We ran HSE06-D3(BJ)//r2SCAN+rVV10 on bis(ethylcyclopentadienyl)ruthenium adsorbed on a full inhibitor layer of ethanol (bound by EtOH + OH* → C2H5O* + H2O; 4.1 per nm²), less one molecule per cell, on amorphous TiO2 surface with an OH density of 4.1 nm⁻² (1.46 nm² cell) (remark: not checked against measurements; one patch of a glass that a learned potential made) and found that its molecular E_ads, negative for exothermic adsorption is -0.94 eV.
When MoO2Cl2 adsorbed on a full inhibitor layer of ethanol (bound by EtOH → C2H5O* + ½ H2; 4.2 per nm²), less one molecule per cell, on bare Pt(111) (1.67 nm² cell) is calculated with optB88-vdW//r2SCAN+rVV10 (remark: not checked against measurements), the molecular E_ads, negative for exothermic adsorption is -0.97 eV.
We ran rev-vdW-DF2//r2SCAN+rVV10 on MoO2Br2 adsorbed on a full inhibitor layer of (dimethylamino)trimethylsilane (bound by SiMe3(NMe2) + H* → SiC3H9* + C2H7N; 2.8 per nm²) on amorphous SiO2 surface with an OH density of 4.1 nm⁻² (1.45 nm² cell) (remark: not checked against measurements; one patch of a glass that a learned potential made; the slab has a lower form) and found that its molecular E_ads, negative for exothermic adsorption is -0.37 eV.
When (cyclopentadienyl)tris(dimethylamido)hafnium adsorbed on a full inhibitor layer of diethyl sulfide (bound by Et2S → C2H5S* + C2H5*; 2.5 per nm²), less one molecule per cell, on bare Ru(0001) surface (1.57 nm² cell) is calculated with r2SCAN+rVV10 (remark: not checked against measurements), the molecular E_ads, negative for exothermic adsorption is -1.78 eV.